1. orthorhombic Y4TiSi2O9F6 in Cmcm, no. 63: DFT-r2SCAN shear modulus 61.7 GPa, Young's modulus 161 GPa, Poisson ratio 0.30, density 4.29 g/cm³, hydrostatic bulk modulus 137 GPa, universal anisotropy index 0.76
2. Ag3ZnIn8 in Pm-3m: DFT-r2SCAN shear modulus 16.7 GPa, Young's modulus 45.3 GPa, Poisson ratio 0.36, density 7.55 g/cm³, hydrostatic bulk modulus 52.9 GPa, universal anisotropy index 0.54
3. orthorhombic perovskite CuSeO3: DFT-r2SCAN shear modulus 39.6 GPa, Young's modulus 96.3 GPa, Poisson ratio 0.21, density 5.37 g/cm³, hydrostatic bulk modulus 52.2 GPa, universal anisotropy index 0.89
4. cubic AgBi5S8 in F-43m, no. 216: r2SCAN+rVV10 shear modulus 8.1 GPa, Young's modulus 23.3 GPa, Poisson ratio 0.43, density 6.06 g/cm³, hydrostatic bulk modulus 58.0 GPa, universal anisotropy index 0.04